Calculated properties

Within rev-vdW-DF2//r²SCAN+rVV10, SiPh(OMe)3 adsorbed on α-cristobalite SiO2(101) with 4.9 single silanols per nm² (coverage 0.61 per nm², intact) (remark: the same calculation in r2SCAN+rVV10 missed its lab check) is found to have an adsorption energy, defined as E(adsorbate/surface) − E(surface) − E(free adsorbate) of -1.01 eV.
Nb(NMe2)5 adsorbed on hydroxylated α-Al2O3(0001), with 15.3 bridging OH per nm² (coverage 0.73 per nm², intact) was studied in rev-vdW-DF2//r²SCAN+rVV10 (remark: not checked against measurements), where its adsorption energy, defined as E(adsorbate/surface) − E(surface) − E(free adsorbate) equals -0.75 eV.
Within optB88-vdW//rev-vdW-DF2, RuO₃ on O-precovered Ru(0001) (9.8 O/nm²) (1.02 nm² cell) (remark: the same calculation in rev-vdW-DF2 missed its lab check on clean surfaces) is found to have an energy of adsorption (negative = exothermic) of -3.24 eV and a change in adsorption energy relative to the clean surface (positive = weaker binding) of 1.63 eV.
RuCp2 adsorbed on TiN(111), with a full layer of O in the places of the next N (coverage 1.08 per nm², intact) was studied in r²SCAN+rVV10 (remark: not checked against measurements; an idealized termination; a bond of the surface opens), where its adsorption energy, defined as E(adsorbate/surface) − E(surface) − E(free adsorbate) equals -0.73 eV.